First-principles data

CaAg₃O₄ in Pm3̄n, No. 223 by DFT-r2SCAN -> ρ 6.64 g/cc, E_compound − E_competing phases 12 meV/atom, cohesive energy 3.72 eV/atom, DOS at EF 0.35 per eV per atom
Ba₆PdPt in R3̄, No. 148 by r2SCAN, for the best-conducting or the mean polarisation -> first plasmon energy Ep (best-conducting or mean polarisation) 6.34 eV
CsHfF₅ in Amm2, No. 38 by DFT-r2SCAN -> net spin moment 0.0 μB/atom
Ga₂SiAsSe₂ in P3m1, No. 156 by r2SCAN+rVV10 -> formation energy from the elements -0.5 eV/atom